Simulation summary

Q: What does optB88-vdW//rev-vdW-DF2 give for the reaction Nb(cyclo[CCHCHCHCH])* → Nb* + cyclo[CCHCHCHCH]* on Si-terminated NbSi2(10-12) (remark: this method puts whole depositions too far uphill; the surface itself rearranges)?
A: The reaction energy E_rxn, non-interacting separate adsorbates is 1.45 eV.